Calculated properties

Compound	Space group	Case	Functional	Electronic DOS in a window of about ±0.2 eV centered on the Fermi energy [states/eV per atom]	Strain energy per atom [meV per atom]	Uniaxial stress σ (positive in tension) [GPa]
WIrO₆	P4/mmm	+1.2% uniaxial deformation along [001]	PBEsol	0.401	3.301	6.690